Computed values

When cubic BaZrO3 (Pm-3m) is calculated with DFT-PBEsol, the maximum zone-centre vibrational frequency of the computational cell is 798.9 cm^-1.

We ran DFT-PBEsol on FrAtBrCl (#160) and found that its maximum zone-centre vibrational frequency of the computational cell is 237.4 cm^-1.

When Th<sub>2</sub>N<sub>2</sub>BrCl (#99) is calculated with DFT-PBEsol, the maximum zone-centre vibrational frequency of the computational cell is 661.4 cm^-1 and the excess enthalpy over a mechanical mixture of P4/nmm ThNCl and P4/nmm ThNBr is 5.162 meV/atom.

We ran DFT-PBEsol on ZnO (F-43m) and found that its maximum zone-centre vibrational frequency of the computational cell is 529.4 cm^-1.

When Rb5TlC2O6F2 (Pm) is calculated with DFT-r2SCAN, the maximum zone-centre vibrational frequency of the computational cell is 1435 cm^-1.

When fluorite-type CuAl<sub>2</sub> is calculated with PET-OMat-S (machine-learned potential), the maximum zone-centre vibrational frequency of the computational cell is 315.9 cm^-1.

When NiAu (R-3m) is calculated with MACE-MPA-0 (machine-learned potential), the maximum zone-centre vibrational frequency of the computational cell is 209.4 cm^-1.

When the gallium aluminum indium nitride GaAlIn2N4 (Pc) is calculated with DFT-PBEsol, the maximum zone-centre vibrational frequency of the computational cell is 690.3 cm^-1 and the excess enthalpy over a mechanical mixture of Pmn21 GaAl<sub>3</sub>N<sub>4</sub> and Pmn21 GaIn<sub>3</sub>N<sub>4</sub> is 4.262 meV/atom.

When B2 ScCu (#221) is calculated with DFT-PBEsol, the maximum zone-centre vibrational frequency of the computational cell is 230.9 cm^-1, the polycrystalline Poisson's ratio ν (Hill average) is 0.308, the longitudinal acoustic velocity (polycrystalline average) is 5.352 km s⁻¹, the S-wave velocity of the polycrystalline material is 2.817 km s⁻¹ and the θ<sub>D</sub>^el is 367.7 K.

We ran PET-MAD-S 1.6 (machine-learned potential) on Zr<sub>4</sub>Nb<sub>4</sub>Al<sub>3</sub>Ga (#38) and found that its maximum zone-centre vibrational frequency of the computational cell is 316.0 cm^-1.

We ran DFT-r2SCAN on Ca<sub>3</sub>MgAs<sub>2</sub>N<sub>6</sub> (#1) and found that its maximum zone-centre vibrational frequency of the computational cell is 847.9 cm^-1 and its excess enthalpy over a mechanical mixture of Cmc21 Mg<sub>2</sub>AsN<sub>3</sub> and Cmc21 Ca<sub>2</sub>AsN<sub>3</sub> is 19.35 meV/atom.

We ran DFT-PBEsol on GdSiO (#12) (uniaxial ε_[11-20] = +2%, ε<sub>⊥</sub> = 0) and found that its maximum zone-centre vibrational frequency of the computational cell is 475.6 cm^-1, its maximum site-projected spin moment is 6.804 μB, its total energy per atom referenced to zero strain is 4.257 meV/atom and its stress along the uniaxial loading direction (positive for tension) is 3.867 GPa.